{"compound": "CoAu3Al6", "space_group": "P3m1", "system": "(11-20)-oriented surface, 6.3 Å slab", "method": "LDA", "vacuum work function [eV]": 4.8}
{"compound": "Pd2TeSe6", "space_group": "P-31m", "system": "point defect Pb_Pd, 1 in every 6 substituted", "method": "HISS", "mean density of states in a window of roughly ±0.4 eV centred on E_F [states/eV per atom]": 0.251}
{"compound": "Hf2Zr2VS10", "space_group": "C2/m", "system": "Ti substituting for Zr, 1 in 4", "method": "HSE06+D3(BJ)", "remark": "doubtful: it includes the strain energy of another functional's geometry", "substitution energy E_sub [eV]": 1.0}
{"compound": "YInSe2", "space_group": "R3m", "system": "(11-20)-oriented surface, 6.1 Å slab", "method": "EV93", "E_vac − E_CBM [eV]": 2.5}
{"compound": "In2PSb", "space_group": "P1", "system": "S substituting for Sb (site 2 of 2), 1 in 9", "method": "rMS-RPBEl", "remark": "doubtful: it includes the strain energy of another functional's geometry", "substitution energy E_sub [eV]": -0.2}
{"compound": "Co8Sn", "space_group": "I4/mmm", "system": "(100)-oriented surface, 11.3 Å slab", "method": "GGA-PBEsol", "mean density of states in a window of roughly ±0.2 eV centred on E_F [states/eV per atom]": 1.149, "spin polarization near the Fermi level [%]": -65.88, "largest atomic spin magnetic moment [Bohr magnetons]": 1.790}
{"compound": "YCo2Zn", "space_group": "R3m", "system": "neutral point defect Zn_Co (site 1 of 2), 32 atoms per supercell, pure elements as reference", "method": "SevenNet-l3i5 (machine-learned potential)", "formation energy E_f [eV]": 0.4}
{"compound": "TaPt2Pd", "space_group": "Pmmn", "system": "(100)-oriented surface, 13.6 Å slab", "method": "r²SCAN", "surface energy γ [J m⁻²]": 2.0}
{"compound": "Ti6Pt7Al16", "space_group": "Fm-3m", "system": "point defect Hf_Ti, 1 in every 6 substituted", "method": "r²SCAN+SOC", "mean density of states in a window of roughly ±0.4 eV centred on E_F [states/eV per atom]": 0.274}
{"compound": "zinc orthosilicate", "space_group": "I-42m", "system": "(101)-oriented surface, 12.1 Å slab", "method": "LDA", "valence band maximum below the vacuum level [eV]": 7.4}
{"compound": "VFe4Al3", "space_group": "P4/mmm", "system": "In substituting for Al (site 2 of 2), 1 in 12", "method": "r²SCAN", "remark": "doubtful: the average over energy may be far from the value at the Fermi level itself, and can even change the other way", "spin polarization near the Fermi level [%]": -23.07}
{"compound": "AgCd2GaO4", "space_group": "I-42m", "method": "MS-B86bl", "remark": "doubtful: it includes the strain energy of another functional's geometry", "enthalpy of formation [eV/atom]": -1.0}
{"compound": "SrRuNiSi2", "space_group": "I-4m2", "system": "point defect Cu_Ni, 1 in every 5 substituted", "method": "HSE", "substitution energy E_sub [eV]": 1.1}
{"compound": "Rh3In", "space_group": "I4/mmm", "system": "Tl substituting for In, 1 in 8", "method": "PET-OMAD-S (machine-learned potential)", "substitution energy E_sub [eV]": 1.2}
{"compound": "CoPtCu", "space_group": "P4mm", "system": "(110)-oriented surface, 3.8 Å slab", "method": "WC", "mean density of states in a window of roughly ±0.2 eV centred on E_F [states/eV per atom]": 0.828, "spin polarization near the Fermi level [%]": -58.00, "largest atomic spin magnetic moment [Bohr magnetons]": 2.026}
{"compound": "Cd5Hg3Te8", "space_group": "Cm", "system": "point defect Al_Hg (site 3 of 3), 1 in every 9 substituted", "method": "r²SCAN", "remark": "doubtful", "calculated largest energy gap near the Fermi level [eV]": 0.201}